Relaxed structures from a DFT study of a Ga vacancy near the interface of HfO2 on GaAs(110)

They can include metastable forms and reference structures, such as a clean host or a free molecule. Learned potentials proposed many of the starting structures, and made any amorphous part.

A periodic cell (As96Ga95H8Hf78O156, net moment 1 μB), relaxed in HSE06:
433
Lattice="11.3358 12.0234 0 -11.3358 12.0234 0 -0.0142 0.5917 27.5038" pbc="T T T"
Ga -3.152 14.301 0.091
Ga 8.222 14.292 0.11
As -10.099 12.134 0.299
As -4.453 16.394 0.291
As 6.907 16.399 0.276
As 1.302 4.029 0.413
As 1.173 12.176 0.359
Ga -8.521 14.08 0.425
Ga -2.624 10.37 0.471
Ga 8.689 10.354 0.463
As 1.19 16.202 0.456
Ga -2.821 6.164 0.629
As -3.996 8.318 0.645
Ga -8.683 10.171 0.567
Ga -2.853 18.188 0.612
As 1.424 8.213 0.712
As 7.31 8.314 0.658
H 2.221 11.144 0.718
As 1.267 20.135 0.721
Ga 2.533 6.08 0.771
Ga 2.429 14.183 0.833
Ga 2.614 18.114 0.817
Ga 5.812 12.123 2.118
As -1.527 2.179 2.188
Ga -5.494 12.215 2.195
As -1.574 14.22 2.217
As 4.322 14.15 2.345
Ga 0.009 0.229 2.398
Ga -0.031 4.095 2.442
As -7.034 10.25 2.369
As 4.264 10.188 2.398
As -7.051 14.137 2.41
Ga -5.704 16.197 2.414
Ga 5.67 16.245 2.386
As 4.276 6.185 2.473
Ga 5.662 8.206 2.509
Ga -5.633 8.258 2.496
Ga -0.07 12.272 2.486
Ga -0.123 16.148 2.544
As 4.307 18.251 2.511
As -1.379 6.15 2.559
Ga -0.02 8.188 2.597
As -1.379 10.222 2.554
As -1.435 18.203 2.575
As -1.397 22.282 2.55
Ga -0.097 20.24 2.711
As 7.026 12.188 4.314
Ga -2.859 14.187 4.331
Ga 8.492 14.173 4.278
As 1.452 4.154 4.401
Ga -8.473 10.249 4.402
Ga 2.831 10.208 4.403
As -9.917 12.24 4.425
As -4.27 12.187 4.352
As 1.416 12.231 4.444
Ga -8.427 14.187 4.441
Ga 2.889 14.185 4.425
As -4.287 16.178 4.428
As 1.449 16.19 4.419
As 7.063 16.172 4.407
Ga -2.863 6.157 4.491
Ga 2.853 6.186 4.475
As -4.24 8.195 4.496
As 1.437 8.191 4.54
As 7.075 8.197 4.508
Ga -2.844 10.217 4.503
Ga 8.464 10.221 4.492
Ga -2.898 18.183 4.527
Ga 2.844 18.225 4.498
As 1.457 20.244 4.559
As -1.434 2.175 6.323
As -1.424 14.208 6.348
Ga 0.004 0.189 6.447
Ga 0.014 4.169 6.385
As -7.093 10.211 6.431
As 4.23 10.205 6.434
Ga -5.657 12.198 6.376
Ga 5.665 12.187 6.359
As 4.262 14.195 6.448
Ga 0.012 16.197 6.416
Ga 5.673 16.198 6.438
As -1.417 6.173 6.463
As 4.259 6.182 6.488
Ga -5.67 8.21 6.478
Ga 0.002 8.184 6.52
Ga 5.649 8.201 6.488
As -1.4 10.198 6.488
Ga 0.003 12.215 6.473
As -7.076 14.19 6.475
Ga -5.672 16.195 6.457
As -1.412 18.206 6.47
As 4.27 18.212 6.489
Ga -0.002 20.223 6.531
As -1.416 22.229 6.477
Ga 8.501 14.204 8.347
As 1.442 4.185 8.377
Ga -8.511 10.217 8.448
As -4.23 12.187 8.369
As 7.096 12.186 8.353
Ga -2.834 14.209 8.367
As 1.451 16.215 8.389
As 7.076 16.203 8.447
Ga -2.838 6.186 8.461
Ga 2.852 6.188 8.5
As -4.247 8.207 8.473
As 1.428 8.18 8.509
As 7.083 8.206 8.477
Ga -2.798 10.192 8.504
Ga 2.816 10.207 8.456
Ga 8.53 10.191 8.499
As -9.943 12.206 8.486
As 1.397 12.205 8.5
Ga -8.503 14.188 8.473
Ga 2.832 14.188 8.461
As -4.258 16.206 8.458
Ga -2.838 18.211 8.469
Ga 2.857 18.221 8.502
As 1.433 20.213 8.511
As -1.372 2.206 10.326
Ga -5.668 12.194 10.347
Ga 5.663 12.189 10.339
As -1.367 14.233 10.339
Ga 0.054 4.2 10.367
Ga -5.717 16.202 10.45
Ga 0.056 16.227 10.377
Ga 5.619 16.202 10.441
As -1.415 6.174 10.453
As 4.249 6.211 10.525
Ga 0.043 8.143 10.534
Ga -5.694 8.241 10.457
Ga 5.638 8.235 10.462
As -7.145 10.224 10.472
As -1.347 10.164 10.513
As 4.188 10.219 10.474
As -7.107 14.18 10.486
As 4.23 14.18 10.474
As -1.411 18.202 10.456
As 4.255 18.238 10.523
Ga 0.045 20.172 10.535
As -1.351 22.189 10.507
Ga 0.013 24.235 10.546
Ga 0.012 12.212 10.557
As -4.057 12.189 12.206
As 7.273 12.187 12.199
Ga 8.487 14.306 12.247
As 1.519 4.171 12.33
Ga -2.845 14.307 12.258
As 1.522 16.198 12.334
Ga -2.96 6.216 12.36
As -4.314 16.221 12.444
As 7.017 16.22 12.439
Ga -2.957 18.24 12.363
As -4.316 8.235 12.458
As 7.019 8.234 12.46
Ga -2.768 10.124 12.505
Ga 8.564 10.124 12.501
Ga -8.602 10.215 12.502
Ga 2.726 10.21 12.503
As 1.445 8.115 12.573
As -9.979 12.236 12.643
Ga -8.431 14.155 12.59
Ga 2.902 14.154 12.583
As 1.45 20.144 12.57
Ga 2.965 6.145 12.656
As 1.355 12.235 12.651
Ga 2.967 18.173 12.652
Ga -5.652 12.104 13.94
Ga 5.674 12.102 13.934
As -1.326 2.346 14.195
Ga -0.011 4.504 14.152
As -1.322 14.369 14.205
Ga -0.009 16.524 14.157
As -1.669 6.247 14.405
Ga -0.163 8.202 14.427
As -7.176 10.239 14.413
As 4.154 10.236 14.411
As -1.664 18.271 14.405
Ga -0.157 20.224 14.422
Ga -5.695 8.249 14.512
Ga 5.641 8.251 14.515
Ga -5.64 16.186 14.539
Ga 5.685 16.185 14.534
Ga -0.216 12.238 14.644
Ga 11.12 12.239 14.632
As -6.987 14.087 14.566
As 4.341 14.085 14.562
As -1.547 10.201 14.686
As -1.543 22.224 14.678
As 4.295 6.186 14.754
As 4.288 18.211 14.751
H -2.367 14.438 15.297
H 8.962 14.429 15.285
O 1.152 5.064 15.432
O 1.147 17.076 15.445
O -4.856 11.692 15.611
O 6.471 11.684 15.601
H -4.735 8.465 15.729
H 6.6 8.473 15.732
O -4.308 16.155 15.963
O 7.01 16.155 15.965
O 0.4 8.031 16.318
O 0.406 20.049 16.312
O 0.084 0.743 16.51
O 0.085 12.763 16.525
Hf -6.959 11.947 16.626
Hf 4.368 11.939 16.625
Hf -3.012 5.62 16.735
Hf -3.001 17.647 16.738
Hf 1.575 6.269 16.823
Hf 1.575 18.287 16.828
O -2.676 7.901 17.211
O -2.669 19.929 17.214
O -2.277 3.822 17.302
Hf -1.099 9.073 17.342
O -2.265 15.852 17.318
Hf -1.092 21.101 17.332
O -4.805 6.308 17.438
Hf -4.096 11.626 17.396
Hf 7.231 11.616 17.385
O -4.795 18.331 17.433
O -8.589 10.776 17.487
O 2.736 10.771 17.493
O -8.252 13.236 17.468
O -5.473 13.228 17.48
O 3.082 13.229 17.478
O 5.86 13.226 17.465
Hf -0.945 2.34 17.649
O 3.239 7.507 17.633
Hf -4.407 14.9 17.628
Hf 6.927 14.895 17.626
O 3.245 19.522 17.639
O 2.899 4.934 17.704
O -2.802 13.349 17.688
O 8.532 13.342 17.693
Hf -0.942 14.363 17.662
O 2.901 16.949 17.707
O -5.957 10.528 17.782
O 5.369 10.527 17.779
O -2.35 10.671 17.822
O 8.982 10.669 17.818
O -6.239 15.815 17.854
O 5.097 15.812 17.881
Hf 4.644 5.958 18.007
Hf 4.641 17.973 18.021
O 0.25 5.564 18.053
Hf -10.033 12.214 18.06
Hf 1.3 12.212 18.076
O 0.256 17.588 18.069
O 1.082 2.475 18.207
O 1.084 14.495 18.222
Hf -8.125 15.063 18.384
Hf 3.207 15.055 18.395
Hf -7.623 9.313 18.479
Hf 3.7 9.311 18.494
O -2.615 5.957 18.735
O 0.063 10.432 18.691
O -2.605 17.993 18.736
O 0.08 22.457 18.661
Hf -3.907 7.577 18.925
Hf -3.91 19.606 18.925
O -0.722 7.955 19.068
O -0.518 12.971 19.144
O 10.816 12.971 19.128
O -0.694 19.985 19.059
O -6.052 7.76 19.236
O 5.284 7.768 19.217
O -4.063 11.805 19.501
O 7.252 11.803 19.483
Hf -0.783 5.944 19.642
Hf -1.994 11.699 19.616
Hf 9.319 11.72 19.604
O -0.916 3.474 19.671
O -4.169 15.249 19.663
O 7.164 15.248 19.665
O -0.901 15.499 19.698
Hf -0.783 17.98 19.651
O 2.157 9.087 19.875
O -3.66 9.288 19.865
O 7.68 9.29 19.878
O 2.163 21.114 19.867
O 2.252 3.765 20.047
O -9.397 12.715 19.988
O 1.934 12.72 20.005
O -6.994 14.181 20.043
O -6.396 17.262 19.969
O 4.917 17.266 19.995
O 4.329 14.176 20.06
O 2.246 15.793 20.055
O -7.117 10.364 20.22
O 4.2 10.403 20.231
Hf 0.723 2.425 20.436
Hf 0.169 9.154 20.387
Hf 0.172 21.207 20.368
Hf 0.73 14.446 20.463
Hf -5.049 10.492 20.654
Hf 6.282 10.494 20.656
O -4.075 6.838 20.828
O -4.08 18.845 20.815
Hf -2.553 3.409 20.935
Hf -2.554 15.433 20.936
O 0.666 6.404 21.04
O -2.372 13.288 20.993
O 8.944 13.294 20.976
Hf -5.805 15.491 20.964
Hf 5.534 15.482 20.96
O -1.204 10.594 21.096
O 0.674 18.39 21.065
O -1.199 22.639 21.075
O -1.922 5.298 21.227
Hf 5.268 6.806 21.25
Hf -7.841 12.633 21.248
O -1.933 17.324 21.227
Hf 3.504 12.582 21.25
Hf 5.274 18.841 21.257
O 3.295 7.057 21.396
O 3.302 19.1 21.459
Hf 2.263 5.184 21.554
O -5.908 12.118 21.614
O 5.443 12.138 21.61
Hf 2.284 17.189 21.57
O -1.29 8.048 21.713
Hf -8.207 9.172 21.744
O -1.27 20.079 21.675
O 5.307 8.828 21.843
Hf 3.129 9.15 21.775
O -6.042 8.838 21.889
O 0.169 1.301 22.089
O 0.894 3.705 22.106
O 0.192 13.323 22.126
O -4.115 16.364 22.115
O 7.229 16.376 22.118
O 1.141 8.921 22.239
O 0.979 15.692 22.166
O -7.224 16.31 22.233
O 4.115 16.294 22.247
O 1.147 20.946 22.227
O 7.572 10.898 22.313
O -3.809 10.845 22.351
Hf -3.143 6.273 22.581
O 3.07 11.048 22.591
O -8.273 11.071 22.564
O -8.44 13.905 22.591
Hf -3.165 18.302 22.582
O 2.953 13.844 22.654
O -5.398 14.35 22.712
O 5.962 14.362 22.714
Hf -2.14 21.607 22.728
Hf -2.13 9.575 22.768
O -2.011 3 22.857
Hf 9.679 12.927 22.868
Hf -1.648 12.96 22.889
O -2.013 15.037 22.865
Hf 0.206 7.263 23.095
Hf 0.203 19.276 23.055
O -5.451 6.521 23.181
O -5.448 18.53 23.17
O -3.603 20.308 23.298
O 1.783 5.905 23.37
O -3.589 8.274 23.355
Hf -5.07 12.282 23.404
Hf 6.292 12.296 23.398
O 1.798 17.93 23.392
O -1.343 6.064 23.625
O -1.336 18.074 23.615
Hf 0.951 2.446 23.749
O -1.296 11.164 23.798
Hf 1.012 14.403 23.812
O -1.296 23.169 23.794
Hf 5.758 8.643 23.904
Hf -5.525 8.665 23.916
O 3.567 8.656 23.867
O -7.806 8.849 23.952
O -3.42 13.176 24.046
Hf -7.113 15.079 23.958
Hf 4.257 15.072 23.957
Hf -3.749 15.221 24.001
Hf 7.613 15.222 24.015
O 7.936 13.179 24.061
O -1.074 8.617 24.218
O 5.549 10.615 24.211
O -1.089 20.62 24.172
O -5.792 10.615 24.312
O -3.512 5.331 24.484
O -6.739 12.985 24.48
O -3.516 17.348 24.479
O -0.609 1.45 24.612
Hf -7.91 11.388 24.554
Hf 3.461 11.473 24.572
O 4.693 13.039 24.561
O -0.599 13.476 24.641
O -9.61 12.43 24.68
O 1.719 12.474 24.718
O 2.432 3.238 24.834
O 4.018 5.057 24.771
O 4.02 17.083 24.782
O 0.194 4.234 24.88
O 0.226 16.241 24.919
O 2.499 15.207 24.961
O -5.415 15.565 25.018
O 5.932 15.577 25.03
O 0.872 7.256 25.18
Hf -5.513 17.716 25.197
Hf 5.835 17.724 25.181
O 0.877 19.301 25.17
Hf 2.053 5.302 25.285
O 0.977 9.872 25.295
Hf 2.053 17.282 25.278
O 0.949 21.886 25.335
Hf -1.494 5.098 25.384
Hf -0.035 11.626 25.373
Hf -1.502 17.107 25.366
Hf -0.027 23.697 25.392
O -5.66 7.632 25.562
O 5.747 7.624 25.564
Hf 2.611 8.622 25.698
Hf 2.54 20.571 25.669
O -2.509 3.391 25.801
O -2.514 15.409 25.793
Hf -0.539 8.545 26.129
O 3.544 10.292 26.105
Hf -0.615 20.595 26.072
O -7.931 10.319 26.314
O 3.118 6.785 26.418
O 3.084 18.792 26.441
O -1.595 6.784 26.583
O -1.29 10.432 26.614
O -1.605 18.797 26.563
O -1.336 22.448 26.591
H -7.458 14.622 26.791
H -4.912 8.863 26.955
H 6.397 8.859 26.966
As -4.296 12.722 27.501
As 7.046 12.722 27.464

A periodic cell (As96Ga95H8Hf78O156, charge -1), relaxed in HSE06:
433
Lattice="11.3358 12.0234 0 -11.3358 12.0234 0 -0.0142 0.5917 27.5038" pbc="T T T"
As -4.283 12.134 0.003
As 7.052 12.125 0.004
Ga -3.151 14.304 0.105
Ga 8.214 14.276 0.126
As -10.1 12.127 0.304
As -4.452 16.398 0.295
As 6.902 16.391 0.284
As 1.296 4.015 0.405
As 1.157 12.167 0.351
Ga -8.526 14.074 0.423
Ga -2.628 10.369 0.476
Ga 8.687 10.358 0.469
As 1.206 16.188 0.462
Ga -2.83 6.156 0.642
Ga -8.682 10.166 0.572
Ga -2.865 18.206 0.615
As 1.337 8.158 0.658
As -4 8.316 0.652
As 7.306 8.329 0.672
H 2.211 11.136 0.722
As 1.272 20.128 0.724
Ga 2.52 6.07 0.769
Ga 2.619 18.105 0.824
Ga 2.438 14.157 0.851
As 4.127 10.209 2.133
As -1.523 2.187 2.2
Ga 5.783 12.011 2.189
Ga -5.498 12.226 2.198
As -1.569 14.224 2.222
Ga 0.005 0.233 2.403
Ga -0.029 4.101 2.444
As -7.033 10.254 2.373
As 4.337 14.12 2.355
As -7.052 14.152 2.407
Ga -5.724 16.231 2.412
Ga 5.656 16.224 2.393
As 4.277 6.233 2.457
Ga -5.633 8.259 2.503
Ga 5.6 8.334 2.509
Ga -0.057 12.276 2.491
Ga -0.122 16.156 2.542
As 4.313 18.249 2.516
As -1.377 6.158 2.565
Ga -0.01 8.197 2.607
As -1.375 10.229 2.554
As -1.437 18.209 2.574
As -1.395 22.286 2.559
Ga -0.1 20.247 2.714
Ga 2.964 10.229 4.285
As 7.052 12.211 4.33
Ga -2.862 14.203 4.329
Ga 8.504 14.176 4.296
As 1.46 4.169 4.4
Ga -8.474 10.256 4.404
As -9.912 12.249 4.427
As -4.267 12.196 4.353
As 1.446 12.212 4.435
Ga -8.427 14.199 4.438
Ga 2.889 14.184 4.415
As -4.291 16.194 4.421
As 1.451 16.194 4.419
As 7.066 16.173 4.41
Ga -2.862 6.154 4.492
Ga 2.853 6.209 4.456
As -4.234 8.2 4.499
As 1.48 8.238 4.523
As 7.061 8.215 4.485
Ga -2.839 10.224 4.501
Ga 8.462 10.23 4.503
Ga -2.911 18.21 4.521
Ga 2.845 18.228 4.499
As 1.46 20.249 4.561
As -1.418 2.192 6.334
As -1.417 14.211 6.342
Ga 0.009 0.197 6.45
Ga 0.026 4.182 6.386
As -7.088 10.217 6.432
As 4.232 10.218 6.412
Ga -5.654 12.207 6.375
Ga 5.683 12.187 6.36
As 4.268 14.195 6.443
Ga 0.011 16.208 6.411
Ga 5.676 16.197 6.437
As -1.402 6.189 6.457
As 4.264 6.2 6.477
Ga -5.666 8.214 6.477
Ga 0.03 8.199 6.49
Ga 5.659 8.225 6.478
As -1.389 10.206 6.482
Ga 0.023 12.218 6.45
As -7.071 14.201 6.473
Ga -5.672 16.212 6.452
As -1.414 18.215 6.464
As 4.275 18.215 6.49
Ga 0 20.229 6.533
As -1.407 22.236 6.482
As 1.454 4.197 8.378
Ga -8.506 10.222 8.448
Ga 2.835 10.217 8.433
As -4.223 12.192 8.366
As 7.106 12.196 8.361
Ga -2.826 14.215 8.358
Ga 8.511 14.211 8.351
As 1.454 16.22 8.386
As 7.086 16.211 8.444
Ga -2.825 6.193 8.453
Ga 2.864 6.202 8.49
As -4.24 8.213 8.472
As 1.438 8.192 8.498
As 7.088 8.214 8.474
Ga -2.789 10.197 8.496
Ga 8.536 10.198 8.501
As -9.935 12.213 8.489
As 1.404 12.21 8.492
Ga -8.496 14.196 8.471
Ga 2.84 14.192 8.453
As -4.252 16.213 8.453
Ga -2.834 18.222 8.465
Ga 2.862 18.224 8.501
As 1.439 20.217 8.513
As -1.363 2.213 10.333
Ga -5.661 12.198 10.344
Ga 5.672 12.194 10.34
As -1.362 14.236 10.336
Ga 0.064 4.207 10.365
Ga -5.71 16.209 10.445
Ga 0.061 16.231 10.373
Ga 5.628 16.206 10.437
As -1.407 6.181 10.45
As 4.258 6.218 10.522
Ga 0.055 8.149 10.522
Ga -5.686 8.244 10.455
Ga 5.646 8.244 10.458
As -7.138 10.227 10.471
As -1.34 10.168 10.509
As 4.193 10.226 10.467
Ga 0.021 12.216 10.547
As -7.099 14.186 10.485
As 4.236 14.185 10.471
As -1.407 18.206 10.456
As 4.262 18.241 10.523
Ga 0.05 20.177 10.535
As -1.344 22.195 10.511
Ga 0.02 24.24 10.546
As -4.052 12.191 12.206
As 7.279 12.192 12.205
As 1.527 4.176 12.33
Ga -2.839 14.31 12.254
Ga 8.494 14.309 12.251
As 1.527 16.2 12.333
Ga -2.951 6.218 12.357
As -4.309 16.224 12.443
As 7.024 16.223 12.439
Ga -2.952 18.244 12.362
As -4.309 8.237 12.458
As 7.024 8.238 12.462
Ga -2.761 10.127 12.5
Ga 8.571 10.127 12.503
Ga -8.596 10.217 12.499
Ga 2.735 10.214 12.494
As 1.451 8.119 12.568
As -9.972 12.239 12.645
As 1.362 12.238 12.646
Ga -8.424 14.159 12.588
Ga 2.91 14.157 12.578
As 1.455 20.146 12.572
Ga 2.974 6.151 12.652
Ga 2.973 18.174 12.651
Ga -5.647 12.106 13.94
Ga 5.679 12.104 13.936
As -1.317 2.347 14.199
Ga -0.003 4.505 14.152
As -1.317 14.369 14.203
Ga -0.005 16.525 14.155
As -1.664 6.246 14.406
Ga -0.155 8.202 14.424
As -7.171 10.24 14.411
As 4.156 10.238 14.409
As -1.66 18.27 14.407
Ga -0.152 20.223 14.425
Ga -5.689 8.249 14.511
Ga 5.646 8.255 14.516
Ga -5.634 16.187 14.537
Ga 5.69 16.184 14.531
Ga -0.208 12.238 14.64
Ga 11.127 12.238 14.633
As -6.983 14.088 14.567
As 4.343 14.086 14.562
As -1.539 10.202 14.683
As -1.537 22.223 14.682
As 4.301 6.187 14.755
As 4.294 18.211 14.752
H -2.36 14.438 15.297
H 8.975 14.43 15.294
O 1.16 5.065 15.432
O 1.15 17.075 15.447
O -4.853 11.691 15.611
O 6.474 11.684 15.604
H -4.732 8.465 15.73
H 6.601 8.478 15.736
O -4.305 16.152 15.964
O 7.012 16.151 15.965
O 0.402 8.028 16.317
O 0.406 20.046 16.317
O 0.084 0.737 16.513
O 0.086 12.762 16.524
Hf -6.96 11.944 16.625
Hf 4.366 11.936 16.625
Hf -3.012 5.617 16.735
Hf -3 17.645 16.741
Hf 1.573 6.266 16.828
Hf 1.572 18.284 16.833
O -2.677 7.9 17.211
O -2.67 19.925 17.217
O -2.28 3.819 17.306
Hf -1.099 9.072 17.339
O -2.264 15.849 17.319
Hf -1.092 21.098 17.335
O -4.806 6.304 17.435
Hf -4.097 11.623 17.397
Hf 7.229 11.612 17.389
O -4.795 18.326 17.434
O -8.59 10.771 17.487
O 2.736 10.768 17.494
O -8.254 13.231 17.468
O -5.474 13.225 17.48
O 3.08 13.227 17.477
O 5.858 13.223 17.468
O 3.237 7.503 17.636
Hf -4.408 14.897 17.629
Hf 6.924 14.891 17.627
O 3.242 19.518 17.64
Hf -0.948 2.335 17.653
O 2.897 4.932 17.71
O -2.804 13.346 17.689
O 8.528 13.339 17.695
Hf -0.942 14.36 17.663
O 2.898 16.946 17.71
O -5.96 10.525 17.78
O 5.367 10.524 17.777
O -2.351 10.668 17.822
O 8.98 10.665 17.822
O -6.242 15.811 17.851
O 5.095 15.808 17.877
O 0.242 5.555 18.049
Hf 4.643 5.954 18.008
Hf 4.64 17.969 18.021
Hf -10.036 12.208 18.062
Hf 1.299 12.207 18.076
O 0.251 17.583 18.071
O 1.08 2.469 18.208
O 1.083 14.493 18.223
Hf -8.126 15.058 18.385
Hf 3.205 15.051 18.398
Hf -7.626 9.308 18.481
Hf 3.7 9.307 18.498
O -2.618 5.957 18.734
O 0.064 10.428 18.685
O -2.607 17.988 18.739
O 0.08 22.449 18.663
Hf -3.912 7.574 18.924
Hf -3.912 19.602 18.929
O -0.716 7.95 19.06
O -0.52 12.967 19.143
O 10.813 12.962 19.129
O -0.697 19.979 19.063
O -6.056 7.756 19.233
O 5.283 7.763 19.217
O -4.067 11.801 19.502
O 7.248 11.796 19.487
Hf -0.786 5.941 19.642
Hf -1.998 11.698 19.617
Hf 9.314 11.714 19.61
O -0.92 3.464 19.67
O -4.171 15.246 19.664
O 7.16 15.242 19.665
O -0.903 15.495 19.701
Hf -0.786 17.974 19.655
O 2.157 9.085 19.875
O -3.662 9.284 19.864
O 7.679 9.285 19.881
O 2.161 21.108 19.869
O 2.252 3.756 20.048
O -9.399 12.709 19.989
O 1.933 12.716 20.003
O -6.994 14.176 20.042
O -6.394 17.256 19.969
O 4.918 17.26 19.993
O 4.328 14.171 20.058
O 2.244 15.788 20.058
O -7.118 10.357 20.22
O 4.203 10.398 20.233
Hf 0.721 2.418 20.439
Hf 0.169 9.149 20.384
Hf 0.17 21.2 20.374
Hf 0.728 14.441 20.466
Hf -5.051 10.487 20.656
Hf 6.281 10.487 20.666
O -4.08 6.832 20.826
O -4.083 18.84 20.817
Hf -2.556 3.403 20.938
Hf -2.557 15.43 20.939
O 0.666 6.394 21.032
O -2.376 13.284 20.991
O 8.942 13.287 20.978
Hf -5.806 15.486 20.968
Hf 5.532 15.476 20.964
O -1.203 10.59 21.091
O 0.67 18.385 21.067
O -1.2 22.632 21.078
O -1.928 5.291 21.222
Hf 3.503 12.575 21.25
O -1.936 17.321 21.231
Hf 5.266 6.799 21.256
Hf -7.843 12.629 21.25
Hf 5.27 18.834 21.26
O 3.293 7.05 21.39
O 3.298 19.094 21.458
Hf 2.261 5.179 21.552
O -5.912 12.113 21.614
O 5.441 12.132 21.615
Hf 2.278 17.183 21.575
O -1.293 8.041 21.698
Hf -8.208 9.167 21.746
O -1.272 20.074 21.681
O 5.305 8.82 21.845
Hf 3.126 9.142 21.783
O -6.046 8.832 21.888
O 0.165 1.296 22.09
O 0.889 3.7 22.103
O 0.188 13.317 22.125
O -4.119 16.36 22.117
O 7.226 16.37 22.117
O 1.137 8.91 22.234
O 0.974 15.686 22.168
O -7.225 16.307 22.233
O 4.112 16.291 22.247
O 1.146 20.939 22.23
O -3.813 10.842 22.348
O 7.573 10.897 22.316
Hf -3.151 6.265 22.581
O 3.062 11.043 22.587
O -8.276 11.066 22.564
O 2.95 13.839 22.65
O -8.443 13.903 22.589
Hf -3.17 18.3 22.588
O -5.401 14.345 22.712
O 5.957 14.357 22.715
Hf -2.145 21.599 22.737
Hf -2.132 9.566 22.76
O -2.015 2.994 22.858
Hf 9.675 12.919 22.873
Hf -1.652 12.952 22.889
O -2.017 15.031 22.864
Hf 0.199 7.254 23.093
Hf 0.2 19.271 23.064
O -5.457 6.514 23.181
O -5.452 18.523 23.173
O -3.594 8.268 23.347
O -3.611 20.304 23.3
O 1.783 5.897 23.364
Hf -5.074 12.277 23.405
Hf 6.287 12.292 23.405
O 1.794 17.923 23.396
O -1.352 6.051 23.617
O -1.34 18.069 23.618
Hf 0.944 2.446 23.751
O -1.308 11.157 23.795
Hf 1.004 14.395 23.815
O -1.298 23.163 23.797
O 3.559 8.649 23.87
Hf 5.739 8.634 23.915
Hf -5.529 8.657 23.917
O -7.808 8.843 23.953
O -3.424 13.171 24.046
Hf -7.117 15.076 23.962
Hf 4.253 15.067 23.959
Hf -3.749 15.216 24.008
Hf 7.613 15.215 24.024
O 7.934 13.174 24.062
O -1.078 8.607 24.197
O 5.543 10.609 24.207
O -1.091 20.615 24.179
O -5.794 10.609 24.31
O -3.52 5.326 24.484
O -6.743 12.978 24.478
O -3.519 17.344 24.482
O -0.612 1.444 24.613
Hf -7.916 11.382 24.557
Hf 3.451 11.471 24.569
O 4.687 13.036 24.561
O -0.609 13.47 24.637
O -9.611 12.428 24.68
O 1.707 12.468 24.713
O 2.429 3.234 24.833
O 4.016 5.05 24.776
O 4.017 17.076 24.786
O 0.189 4.223 24.87
O 0.221 16.237 24.924
O 2.493 15.202 24.957
O -5.417 15.555 25.02
O 5.928 15.57 25.031
O 0.844 7.236 25.166
Hf -5.515 17.708 25.208
Hf 5.833 17.716 25.192
O 0.876 19.297 25.173
Hf 2.048 5.304 25.284
O 0.953 9.866 25.284
Hf 2.05 17.275 25.286
O 0.951 21.883 25.334
Hf -1.498 5.087 25.382
Hf -0.047 11.617 25.379
Hf -1.507 17.105 25.374
Hf -0.027 23.692 25.399
O -5.659 7.626 25.563
O 5.752 7.613 25.571
Hf 2.575 8.628 25.72
Hf 2.539 20.566 25.675
O -2.515 3.387 25.799
O -2.517 15.406 25.795
Hf -0.574 8.526 26.129
O 3.533 10.29 26.093
Hf -0.617 20.593 26.081
O -7.929 10.314 26.315
O 3.104 6.783 26.406
O 3.085 18.786 26.443
O -1.627 6.772 26.575
O -1.314 10.423 26.606
O -1.605 18.796 26.564
O -1.325 22.447 26.595
H -7.462 14.609 26.789
H -4.918 8.865 26.963
H 6.415 8.896 26.964
